A pair made of a F-for-C substitution and a vanadium-for-Si substitution in 4H-SiC (4H polytype, charge 0, spin 1, on the hexagonal site of Si and the quasi-cubic site of C, about Cs symmetry, nucleus: V with 1 F at 1.95 Å and 3 C at 1.99 to 2.01 Å, part of the defect and with the most spin) was studied in HSE06 (remark: transition-metal guests' couplings missed their lab check; the orbital term is left out, and may be large), where its smallest-magnitude principal value of the ⁵¹V hyperfine tensor equals -18.3 MHz, its middle ⁵¹V HFC tensor eigenvalue (sorted by absolute value) equals -36.9 MHz, its ⁵¹V HFC tensor eigenvalue with the largest absolute value equals -128 MHz and its core part of the ⁵¹V Fermi-contact hyperfine constant AFC equals -230 MHz.